DFT results

Compound, Space group, Functional, Remark, Hole effective mass (harmonic mean over directions) [mₑ]
CsKS, P4/nmm, MVS, -, 1.999
ZrSi5N8, R-3m, r²SCAN, -, 0.654
B5Bi2As2Sb, R3m, r²SCAN, -, 0.172
BeCd3Te2Se2, Cmm2, r²SCAN, doubtful, 0.577
Zn4S2SeTe, Cm, optB86b-vdW, -, 0.318
Rb2InSbTe4, P2/m, PBEsol, doubtful: the gap is so narrow that the bands may be inverted, 0.647
Al2B4N3P3, C222, mBJ, -, 0.622
AlSiO3, P-31m, MS-PBEl, -, 0.852